Crystal & Space group & Functional & Remark & Result \\
\hline
NiAgSbS3 & P2_12_12_1 & r²SCAN with HSE06 band edges & - & p-type pinning energy E_pin(p) − E_VBM 0.51 eV; n-type pinning energy below the conduction band minimum 0.37 eV \\
Pd(NO3)2 (palladium dinitrate) & P2_1/c & r²SCAN+rVV10 with HSE06 band edges & only lower bounds & p-type pinning energy E_pin(p) − E_VBM -1.11 eV \\
Cd3BeS4 & P-43m & r²SCAN with HSE06 band edges & - & p-type pinning energy E_pin(p) − E_VBM 0.19 eV \\
ScAgBaS3 & Pnma & r²SCAN with HSE06 band edges & - & p-type pinning energy E_pin(p) − E_VBM -0.21 eV; n-type pinning energy below the conduction band minimum 0.84 eV \\
LiZn(CO3)(OH) & Pmn2_1 & r²SCAN with HSE06 band edges & only lower bounds & p-type pinning energy E_pin(p) − E_VBM 1.74 eV; n-type pinning energy below the conduction band minimum 2.10 eV \\
InBiBa2S5 & Cmc2_1 & r²SCAN+rVV10 with HSE06 band edges & - & p-type pinning energy E_pin(p) − E_VBM -0.01 eV; n-type pinning energy below the conduction band minimum 0.23 eV \\
Sr2MgH6 & P-3m1 & r²SCAN with HSE06 band edges & - & p-type pinning energy E_pin(p) − E_VBM 2.08 eV; n-type pinning energy below the conduction band minimum 0.55 eV \\
ZnMgLa2Te5 & Cmc2_1 & r²SCAN+rVV10 with HSE06 band edges & - & p-type pinning energy E_pin(p) − E_VBM 0.11 eV; n-type pinning energy below the conduction band minimum -0.01 eV \\
As2Se3 (arsenic(III) selenide) & C2/m & r²SCAN+rVV10 with HSE06 band edges & - & p-type pinning energy E_pin(p) − E_VBM -0.17 eV; n-type pinning energy below the conduction band minimum 0.29 eV \\
InAgTeSe & Cc & r²SCAN+rVV10 with HSE06 band edges & - & p-type pinning energy E_pin(p) − E_VBM 0.03 eV; n-type pinning energy below the conduction band minimum 0.02 eV \\
MgCdTe2 & I-42d & r²SCAN+rVV10 with HSE06 band edges & - & p-type pinning energy E_pin(p) − E_VBM 0.11 eV; n-type pinning energy below the conduction band minimum 0.09 eV \\
GaSc3O6 & R-3 & r²SCAN with HSE06 band edges & - & p-type pinning energy E_pin(p) − E_VBM 0.98 eV \\
PtS (platinum monosulfide) & P4_2/mmc & r²SCAN with HSE06 band edges & - & p-type pinning energy E_pin(p) − E_VBM -1.06 eV; n-type pinning energy below the conduction band minimum -0.29 eV \\
InBiS3 & P2_1/m & r²SCAN+rVV10 with HSE06 band edges & - & p-type pinning energy E_pin(p) − E_VBM 0.67 eV; n-type pinning energy below the conduction band minimum 0.23 eV \\
chalcopyrite copper gallium telluride & - & r²SCAN+rVV10 with HSE06 band edges & - & p-type pinning energy E_pin(p) − E_VBM -0.41 eV; n-type pinning energy below the conduction band minimum 0.78 eV \\
CdCN2 & R-3m & r²SCAN with HSE06 band edges & - & p-type pinning energy E_pin(p) − E_VBM 0.53 eV; n-type pinning energy below the conduction band minimum 0.97 eV \\
K2Ag4S3 & C2/m & r²SCAN with HSE06 band edges & only lower bounds & p-type pinning energy E_pin(p) − E_VBM -0.49 eV; n-type pinning energy below the conduction band minimum 0.30 eV \\
MoWSe4 & P-6m2 & r²SCAN+rVV10 with HSE06 band edges & only lower bounds & p-type pinning energy E_pin(p) − E_VBM -1.64 eV; n-type pinning energy below the conduction band minimum -1.01 eV \\
tetragonal lead tellurite & - & r²SCAN with HSE06 band edges & - & p-type pinning energy E_pin(p) − E_VBM 1.44 eV; n-type pinning energy below the conduction band minimum 0.85 eV \\
BiSrO3 & C2/c & r²SCAN with HSE06 band edges & - & p-type pinning energy E_pin(p) − E_VBM 0.46 eV; n-type pinning energy below the conduction band minimum 0.54 eV \\
ScSbSe3 & P2_1/m & r²SCAN+rVV10 with HSE06 band edges & - & p-type pinning energy E_pin(p) − E_VBM -0.56 eV; n-type pinning energy below the conduction band minimum 0.58 eV \\
TiS3 (titanium trisulfide) & P2_1/m & r²SCAN+rVV10 with HSE06 band edges & - & p-type pinning energy E_pin(p) − E_VBM -0.62 eV; n-type pinning energy below the conduction band minimum -0.96 eV \\
SnSr2 & Pnma & r²SCAN with HSE06 band edges & - & p-type pinning energy E_pin(p) − E_VBM -0.52 eV \\
Sn2TeS3 & C2/m & r²SCAN+rVV10 with HSE06 band edges & - & p-type pinning energy E_pin(p) − E_VBM 0.44 eV; n-type pinning energy below the conduction band minimum -0.85 eV \\